Simulation summary

Q: What does harmonic transition-state theory on rev-vdW-DF2 give for the reaction RuO(cymene)* → Ru(cymene)* + O* on Ru(10-15) precovered with 8.9 O per nm² (1.69 nm² cell, cymene: p-cymene) (remark: this method missed its lab check on clean surfaces' barriers; the layer rearranges into a lower form than its reference; the layer has a lower arrangement that the search missed; the search may have missed a lower arrangement of the layer)?
A: The log10 of the backward rate constant in s⁻¹ (300 °C, per site at unit coverages) is 3.4.

Q: What does harmonic transition-state theory on RPBE//rev-vdW-DF2 give for the reaction Si3H8* → SiH3SiH2SiH2* + H* on Si-terminated tetragonal WSi2(112) precovered with 4.0 N(CH3)2 per nm² (1.24 nm² cell)?
A: The log10 of the backward rate constant in s⁻¹ (300 °C, per site at unit coverages) is 1.3 and the log10 of the reaction probability per collision from the gas (300 °C, if the layer doesn't block it) is -19.6.

Q: What does harmonic transition-state theory on RPBE//rev-vdW-DF2 give for the reaction HI* → H* + I* on Rh(111) precovered with 1.9 (Cp) per nm² (1.57 nm² surface supercell) (remark: the saddle is mainly another motion than the bond's breaking)?
A: The log10 of the backward rate constant in s⁻¹ (300 °C, per site at unit coverages) is -4.3.

Q: What does harmonic transition-state theory on r2SCAN+rVV10//rev-vdW-DF2 give for the reaction Ir(Cp)* → Ir(cyclo[CCHCHCHCH])* + H* on Ir(211) (remark: the same calculation in rev-vdW-DF2 missed its lab check on barriers; an adsorbate's ring lies on the surface, and has nearly left its metal)?
A: The log10 of the backward rate constant in s⁻¹ (300 °C, per site at unit coverages) is 5.0.

Task: estimate the harmonic transition-state theory on RPBE//rev-vdW-DF2 result for the reaction SiI3OC(CH3)(CHC(CH3)(O))* → acac* + SiI3* on Ni/Si-terminated NiSi(010) (axes b < a < c) (acac: acetylacetonate) (remark: an adsorbate has partly split; it probably has a faster way to split; may include a sideways shift of the top layer, which this method favours; only an estimate, as no saddle converged).
Answer: log10 of the backward rate constant in s⁻¹ (300 °C, per site at unit coverages) 0.2

Task: estimate the harmonic transition-state theory on RPBE//rev-vdW-DF2 result for *CH3CH2I → *C2H5 + *I on Mo(110) predosed with chlorine to 8.9 atoms nm⁻² (1.12 nm² surface supercell) (remark: the layer rearranges into a higher form than its reference, and a lower one may exist; the barrier may be too high, as the path starts above the reactants' lowest state; the saddle is mainly another motion than the bond's breaking).
Answer: log10 of the backward rate constant in s⁻¹ (300 °C, per site at unit coverages) 8.1

Task: estimate the harmonic transition-state theory on RPBE//rev-vdW-DF2 result for the reaction Al(CH3)(Cp)* → Al(CH3)* + (Cp)* on Al-terminated D023-ZrAl3(110) (remark: no saddle, as the path falls straight to the products).
Answer: log10 of the backward rate constant in s⁻¹ (300 °C, per site at unit coverages) 8.7

Q: What does harmonic transition-state theory on optB88-vdW//rev-vdW-DF2 give for H atom transfer from adsorbed Ni(C2H5)Cl to the Al-terminated Ni2Al3(10-11) surface, leaving Ni(C2H4)Cl* (remark: the same calculation in rev-vdW-DF2 missed its lab check on barriers; a bond is so stretched that an adsorbate may be little more than its pieces; the barrier may be too low, as DFT didn't follow the whole path)?
A: The log10 of the backward rate constant in s⁻¹ (300 °C, per site at unit coverages) is 7.6.